Computed values

- FePd2Au (R3m): r2SCAN with spin–orbit coupling orbital moments (spins along c, Fe) 0.074 μB, orbital moments (spins along a, Fe) 0.057 μB
- monoclinic Ba2Ir2Sn (C2/c, no. 15): r2SCAN quadrupole coupling size (Ir) 189 MHz, highest NQR line (Ir) 97.7 MHz
- Cu3ZnF8 (P1): r2SCAN electron effective mass 22.00 m_e
- tetragonal TiFe3Ni12 (P4/mmm, no. 123): r2SCAN with spin–orbit coupling magnetic anisotropy constant -0.17 MJ/m³, magnetic anisotropy energy -0.019 meV per magnetic atom
- triclinic TlCu2OsCl8 (P-1, no. 2), 189Os Mössbauer spectrum: r2SCAN+rVV10 quadrupole coupling (Os) 13.47 mm/s, field gradient Vzz (Os) 18.9 ×10²¹ V/m², field gradient's asymmetry (Os) 0.17
- Ca4PtIn (C2/c): r2SCAN field gradient Vzz (Pt) -29.2 ×10²¹ V/m², field gradient's asymmetry (Pt) 0.02
- tetragonal Y5Ru2Pt (I4/mcm, no. 140): r2SCAN field gradient's asymmetry (Ru) 0.20, field gradient Vzz (Pt) -8.20 ×10²¹ V/m², field gradient's asymmetry (Pt) 0.00
- monoclinic Ca2AuGa (P21/m, no. 11): r2SCAN field gradient Vzz (Au) 19.8 ×10²¹ V/m², field gradient's asymmetry (Au) 0.95, quadrupole coupling size (Au) 262 MHz, highest NQR line (Au) 150 MHz
- rhombohedral CaNiF6 (R-3, no. 148), holes: HSE06 with spin–orbit coupling (remark: The holes are so heavy that they may hop rather than move in bands, which the calculation assumes) Seebeck coefficient at 900 K (doping 1e+18 per cm³) 913 μV/K, Seebeck coefficient at 900 K (doping 1e+19 per cm³) 714 μV/K, Seebeck coefficient at 900 K (doping 1e+20 per cm³) 516 μV/K, Seebeck coefficient at 900 K (doping 1e+21 per cm³) 317 μV/K
- SrSn2O3 (Pcca), neutral Sr vacancy, Sr-rich: r2SCAN+rVV10 (remark: ends as Sn on Sr's site beside a vacancy of Sn) change of net moment 0.0 μB
- lanarkite-type Pb2O(SeO4): r2SCAN electron polaron mass 1.9 m_e
- rhombohedral Bi3InSe6 (R3m, no. 160), electrons: HSE06 with spin–orbit coupling highest power factor over relaxation time (300 K) 1.9 ×10¹⁰ W/(m K² s), highest power factor over relaxation time (600 K) 4.5 ×10¹⁰ W/(m K² s), highest power factor over relaxation time (900 K) 10 ×10¹⁰ W/(m K² s)
- tetragonal Na2CeYF8 (I-4m2, no. 119): HSE06 theoretical least direct gap 4.75 eV
- BaIr4Si4 (I4/m): r2SCAN quadrupole coupling size (Ir) 271 MHz, highest NQR line (Ir) 140 MHz
- orthorhombic YPtZn4 (Cmcm, no. 63): r2SCAN field gradient Vzz (Pt) -17.7 ×10²¹ V/m², field gradient's asymmetry (Pt) 0.30
- monoclinic K2RuO2F4 (C2/m, no. 12): r2SCAN shifted to the HSE06 gap Abbe number 18